Simulation summary

compound & symmetry & theory & result \\
\hline
La6Ru2Sn & C2/m & DFT (r2SCAN) & La 5d contribution to N(E$_{F}$) in states per eV per La atom 0.76; La 4f contribution to N(E$_{F}$) in states per eV per La atom 0.092; Ru 4d contribution to N(E$_{F}$) in states per eV per Ru atom 0.35; Sn 5s contribution to N(E$_{F}$) in states per eV per Sn atom 0.022; Sn 5p contribution to N(E$_{F}$) in states per eV per Sn atom 0.29 \\
Ag$_{2}$GaSr$_{8}$ & Cm & DFT (r2SCAN) & plasma energy ħω_p 1.51 eV; rms electron group velocity at E$_{F}$ 2.29 ×10⁵ m/s; resistivity–mean free path product (ρλ) 53.7 ×10⁻¹⁶ Ω m²; minimum plasma frequency 1.25 eV; highest plasma frequency ω$_{p}$ in any direction 1.70 eV; ρ × λ (best axis) 43.7 ×10⁻¹⁶ Ω m² \\
Y3MgO & Pm-3m & DFT (r2SCAN) & bulk modulus K 74 GPa \\
PbScInBr6 & P312 & r2SCAN+rVV10 & energy separation ΔE to the next valence band 0.79 eV \\